DFT results

r2SCAN on HSE06 geometries predicts that the vacancy-oxygen pair (v_N–O_N) in boron nitride (F4̄3m) (charge +1, spin 1/2, about Cs symmetry, nucleus: B with 2 N at 1.56 Å and 1 B at 1.93 Å, with the most spin) (remark: this charge is never the stable one; in a test radical the isotropic part was over 25% off the all-electron value) has an isotropic ¹¹B hyperfine coupling constant of 50.6 MHz and an axial part b of the boron-11 hyperfine tensor (where A∥ = a + 2b) of 31.1 MHz.